First-principles data

At the DFT-PBEsol level, Pb4CdTeSSe3 (No. 6) shows a mean atomic volume of 27.6 Å³ per atom.